Calculated properties

| formula | system | functional | remark | result |
|---|---|---|---|---|
| Y2O3 glass | one He atom, most stable location in one simulation box, center-to-nearest-atom distance in undisturbed glass: 2.43 Å, shortest contact: He···Y 2.46 Å | rev-vdW-DF2 on r2SCAN+rVV10 geometries | not checked against measurements; a learned potential made the glass | incorporation energy relative to the isolated gas species (negative if bound) 0.18 eV |
| dissociation of NbF2Cl3 into NbFCl3 and F in the gas phase | - | CCSD(T)//ωB97X-D3(BJ) | not checked against measurements; some of this molecule's thresholds have a large triples correction | D_0 4.78 eV |